Computed values

## CePd2Al3In5 in Cm, +1.5% biaxial strain in the (100) plane
HSE06 results
theoretical VBM–CBM gap: 0.00 eV